Simulation summary

Within DFT-r2SCAN, interstitial Si in 4H-SiC (P63mc) (4H polytype, charge +2, C3v symmetry, atom: the defect's Si, with 3 C and 6 Si as neighbours) is found to have a highest local vibrational mode (LVM) frequency with only this atom allowed to move of 534 1/cm, a single-atom vibrational frequency along the axis of intermediate stiffness with all other atoms frozen of 534 1/cm and a ν̃_E (softest axis, all other atoms fixed) of 478 1/cm.